{"compound": "vacuum-separated HfO2 (111) slab containing 5 cation planes and constructed from the cubic structure (space group Fm-3m)", "system": "surface loading of 4 H2O for every 44 Å² of each face", "method": "LDA on r2SCAN+rVV10 geometries", "remark": "not checked against measurements; the film left that phase as it relaxed, and what it became depends on the search", "surface excess energy per unit area relative to the parent crystal and gaseous H2O at 0 K, averaged over both sides [J m⁻²]": -0.785, "E − E_ref (ref.: bulk monoclinic P21/c with isolated H2O at 0 K) [meV per cation]": -49.5}